Computed values

* trigonal BaYbMg<sub>4</sub>P<sub>4</sub> (P-3m1): r2SCAN ρ 3.85 g/cm3, energy above the convex hull of competing phases 6 meV/atom, atomisation energy per atom 3.58 eV/atom, Fermi-level density of states 0.33 per eV per atom
* cubic LiVO<sub>2</sub> (Fd-3m): r2SCAN+rVV10 ρ 4.34 g/cm3, energy above the convex hull of competing phases 46 meV/atom, atomisation energy per atom 5.65 eV/atom; vs observed: density 4.23 g/cm³ (high-pressure form, cubic, single crystal)
* cubic Ru<sub>2</sub>TaSn (Fm-3m): PBE net spin moment 0.13 μ_B/atom
* monoclinic Na<sub>2</sub>MnO<sub>3</sub> (C2/m): r2SCAN ΔH<sub>f</sub> -1.99 eV/atom